First-principles data

Crystal & Space group & System & Method & Remark & Result \\
\hline
V3Ba2O9 & P2_1 & Hf-for-vanadium substitution (site 3 of 3), substituted fraction x = 1/6 & SOGGA & - & net spin magnetic moment per cell 1 μB; highest spin magnetic moment among all atomic sites 0.938 μB \\
Al6PAsSb4 & P1 & neutral Sb-on-As antisite, 48-atom cell, from the pure elements & PET-OMat-S (machine-learned potential) & - & E_form 0.66 eV \\
Pt3GeBi5 & P31m & (10-10) surface, 22.7 Å film & AM05 & doubtful: it includes the strain energy of another functional's geometry & γ_surf 0.79 J/m² \\
In6PtSr2 & P-3m1 & - & PET-OMAD-S (machine-learned potential) & - & heat of formation -0.47 eV/atom \\